DFT results

substitutional nitrogen (N_O) near the interface in an amorphous SiO₂-on-InGaZnO₄ stack, both layers amorphous, 0.8 Å into the amorphous InGaZnO4 from interface 1, at a site bonded to 1 Ga + 1 In + 1 Si by HSE06 (remark: one site in one model; shallow levels aren't counted; includes a wider rearrangement of the stack; a more oxidized form may be more stable) -> equilibrium charge state for EF = E_VBM of a-InGaZnO₄ 5 e, most stable charge state when EF lies at the CBM of a-InGaZnO₄ -1 e
an O vacancy with added N near the interface of amorphous Al2O3 on amorphous InGaZnO4, 1.6 Å into the amorphous InGaZnO4 from interface 2 by TASK (remark: one site in one model; shallow levels aren't counted; includes a wider rearrangement of the stack; a more oxidized form may be more stable) -> equilibrium charge state for EF = E_VBM of a-InGaZnO₄ 5 e